Calculated properties

r2SCAN gives Ga substituting for In in ScRhCoIn (F-43m) (1 in 8) a cell length a of 6.261 Å, an average bond length at the dopant site (8 nearest neighbors) of 2.642 Å and a relative change in volume per atom of -1.273 %.
r2SCAN gives monoclinic Sc₆ZnSe₅ (C2/m) a cell length a of 6.704 Å, a b lattice parameter of 11.60 Å and a cell length c of 6.698 Å.
r2SCAN+D3(BJ) predicts that rhombohedral NbMoSe₄ (R3m) has a cell length a of 3.383 Å and a cell length c of 38.27 Å.
r2SCAN+D3(BJ) gives Bi_Se in cinnabar-type HgSe (1 in 12) a cell length a of 4.339 Å, a cell length c of 9.875 Å, an average bond length at the dopant site (2 nearest neighbors) of 2.754 Å and a relative change in volume per atom of 2.221 %.